- NaGe28MoTe6Se24 [No. 1], element: Mo: r2SCAN, with a core hole average Mo 3d5/2 binding energy (core-hole method) 228.24 eV, largest Mo 3d5/2 core-level shift between any two sites 0.00 eV